Computed values

Q: What does r2SCAN meta-GGA give for orthorhombic LiPd8Sb2 (space group No. 71)?
A: The crystal density is 10.29 g/cm^3, the formation energy with respect to competing phases is 40 meV atom⁻¹, the cohesion energy is 3.98 eV per atom and the density of states at the Fermi energy is 0.29 per eV per atom.

Task: estimate the r2SCAN+rVV10 result for orthorhombic Y7Pt2Se2 (space group No. 44).
Answer: crystal density 6.99 g/cm^3, formation energy with respect to competing phases 13 meV atom⁻¹, cohesion energy 5.64 eV per atom and density of states at the Fermi energy 0.71 per eV per atom